Calculations on the (110) surface of ordered Hf₀.₅Zr₁.₅Au (P4mm) (6.9 Å thick layer) with DFT-LDA (remark: doubtful: it includes the strain energy of another functional's geometry) yield a surface energy of 2.16 J/m².
Calculations on Br substituting for S (site 1 of 7) in Mo2V2S7Se (P1) (1 in 14) with r2SCAN+D3(BJ)-ATM yield a density of states within about 0.4 eV of the Fermi level of 0.419 states/eV per atom.